First-principles data

trigonal Al4 As5 Ga2 P1 (space group P3m1)
functional: hybrid DFT (HSE06)
calculated band gap Eg: 1.91 eV